Calculated properties

## orthorhombic Sr2SiS4 [Ama2], neutral V_S (3-fold site), pure-element reservoirs, 28-atom supercell
DFT (PBEsol) results
formation energy E_f: 2.93 eV

## CaNi2P4 [Fddd], (010) surface, 11.5 Å film
optPBE-vdW results
remark: doubtful: it includes the strain energy of another functional's geometry
surface energy σ: 1.08 J/m²